According to PBE, a neutral Nb-on-Ta antisite in Li2TaNbO6 [R3] (40-atom cell, from the pure elements) has a defect formation enthalpy ΔHf of 0.45 eV.

At the LDA level, a neutral V_Ga center (site 1 of 6) in Ga3As2Sb [Cm, #8] (36-atom supercell, elemental reference states) (remark: doubtful: it includes the strain energy of another functional's geometry) shows a defect formation enthalpy ΔHf of 2.89 eV.

At the PBEsol level, a neutral V_Sr center in SrAl4 [I4/mmm, #139] (25-site supercell, μ_Sr at the Sr-rich limit) shows a defect formation enthalpy ΔHf of 2.84 eV.

According to PBE, a neutral V_S center (site 3 of 3) in ordered ZnS0.5Se0.5 [P3m1, #156] (36-atom supercell, elemental reference states) has a defect formation enthalpy ΔHf of 3.56 eV.

At the r²SCAN level, a neutral V_Bi center (site 2 of 4) in Bi2Se [P-3m1, #164] (36-site supercell, μ_Se at the Se-rich limit) shows a defect formation enthalpy ΔHf of 1.10 eV.

At the MACE-MPA-0 (machine-learned potential) level, a neutral Si vacancy (site 5 of 5) in SnGeSi14 [P-42m] (32-atom cell, from the pure elements) shows a defect formation enthalpy ΔHf of 2.19 eV.

According to LDA, a neutral V_S center (site 2 of 6) in CdZn5S6 [P3m1, #156] (48-atom supercell, elemental reference states) (remark: doubtful: it includes the strain energy of another functional's geometry) has a defect formation enthalpy ΔHf of 4.18 eV.

According to GFN1-xTB (tight binding), a neutral Ge_i center in simple cubic germanium (32-atom supercell, elemental reference states) has a defect formation enthalpy ΔHf of 1.05 eV.

At the r²SCAN level, a neutral S_i center in ordered CdS0.75Se0.25 [P3m1, #156] (32-atom supercell, elemental reference states) shows a defect formation enthalpy ΔHf of 1.52 eV.

At the r²SCAN level, a neutral V_I center in Hg2AsI [R3m, #160] (28-atom supercell, elemental reference states) shows a defect formation enthalpy ΔHf of 2.48 eV.

At the SevenNet-l3i5 (machine-learned potential) level, a neutral Pb vacancy in tetragonal PbTiO3 [P4mm] (under +0.5% of biaxial strain in the (001) plane, 30-atom cell, from the pure elements) shows a defect formation enthalpy ΔHf of 3.81 eV.

According to MACE-MPA-0 (machine-learned potential), a neutral O vacancy (site 1 of 5) in LaP3O9 [C2221] (26-atom cell, from the pure elements) has a defect formation enthalpy ΔHf of 4.39 eV.